Computed values

Mn2CuCoGe2 [P-6m2], +1.6% uniaxial strain along [1-100]
functional: GGA-PBE
unit-cell edge length a: 4.152 Å
c lattice constant: 5.260 Å
ρ_calc: 8.084 g/cm^3
avg. NN distance rNN: 2.449 Å
shortest Mn nearest-neighbour distance: 2.593 Å
maximum distance from Mn to its first-shell neighbors: 2.773 Å